{"formula": "tetragonal LiAlSe2 (lithium aluminum selenide)", "sg": "#122", "case": "(110) surface plane, 6.2 Å thick film", "xc": "LDA", "surface energy [J/m2]": 0.63}
{"formula": "monoclinic tungsten phosphide WP4", "sg": "#15", "xc": "r²SCAN", "lattice constant a [Å]": 5.323, "lattice constant b [Å]": 11.15, "lattice constant c [Å]": 5.876, "density [g/cm³]": 6.279, "mean distance to the nearest neighbour [Å]": 2.243, "β of the conventional cell [°]": 111.0}
{"formula": "orthorhombic hafnium selenide Hf3Se(010) slab", "sg": "#63", "case": "10.2 Å thick film", "xc": "AM05", "work function [eV]": 3.25}
{"formula": "hexagonal yttrium nickel aluminum boride YNi3AlB", "sg": "#191", "case": "point defect v_Y^{×} (next to 6 Al, 12 Ni and 2 Y), 36-atom host supercell", "xc": "LDA", "density of states within about 0.4 eV of the Fermi level [states/eV per atom]": 0.529}
{"formula": "orthorhombic yttrium orthoaluminate", "case": "point defect Ta_Y, 1 of 8 replaced", "xc": "HSE06", "calculated widest gap near the Fermi level [eV]": 4.279, "calculated gap between filled and empty levels [eV]": 2.308, "net spin moment of the cell [μB]": 2}
{"formula": "monoclinic MoS3SeW", "sg": "#8", "case": "sheet, 1 monolayer", "xc": "r²SCAN+D3(BJ)", "calculated smallest direct gap [eV]": 1.747}
{"formula": "orthorhombic NiGa2O4 (nickel gallate)", "sg": "#74", "case": "point defect F_O (next to 3 Ga and 1 Ni), 1 of 16 replaced", "xc": "r²SCAN", "remark": "not the ground state; doubtful: the moment doesn't fit the electron count, so bands are partly filled on this k-mesh", "net spin moment of the cell [μB]": 7.625, "largest spin moment on one atom [μB]": 1.647}
{"formula": "tetragonal Cl5Cs2GeI", "sg": "#107", "xc": "HSE06", "calculated band gap [eV]": 2.47}
{"formula": "Cd5S4Te", "sg": "I-4m2", "case": "(100) surface, 4.2 Å film", "xc": "HSE12", "electron affinity [eV]": 3.30}
{"formula": "Heusler Co2SnTi(110) slab", "case": "6.4 Å thick film", "xc": "PBEsol", "mean distance to the nearest neighbour [Å]": 2.485, "distance between the film's outermost nuclei [Å]": 4.698, "shortest distance between two atoms [Å]": 2.412}
{"formula": "tetragonal BIrNSr(100) slab", "sg": "#129", "case": "16.9 Å thick film", "xc": "r²SCAN", "mean distance to the nearest neighbour [Å]": 1.906, "distance between the film's outermost nuclei [Å]": 15.07, "shortest distance between two atoms [Å]": 1.343}
{"formula": "monoclinic intermetallic YRh2Pt", "sg": "#12", "case": "point defect v_Pt^{×} (site 2 of 2), 36-atom host supercell", "xc": "r²SCAN+SOC", "density of states within about 0.4 eV of the Fermi level [states/eV per atom]": 0.708}
{"formula": "tetragonal copper zinc bromide Cu2ZnBr4", "sg": "#121", "xc": "PBEsol", "bulk modulus [GPa]": 23}
{"formula": "trigonal intermetallic Co2Pt3Ni", "sg": "#164", "xc": "PBEsol", "volume [Å³/atom]": 13.0}
{"formula": "RuIrCu2Al8", "sg": "P422", "case": "Ag substituting for Cu (next to 8 Al and 2 Ru), 1 in 8", "xc": "r²SCAN", "lattice constant a [Å]": 5.979, "lattice constant c [Å]": 5.133, "mean distance from the doped site to its 10 nearest neighbours [Å]": 2.626, "change in volume per atom [%]": 1.240}
{"formula": "tetragonal intermetallic Ni2AuIn", "sg": "#119", "xc": "HSE06", "remark": "doubtful: it includes the strain energy of another functional's geometry", "energy of formation [eV/atom]": -0.05}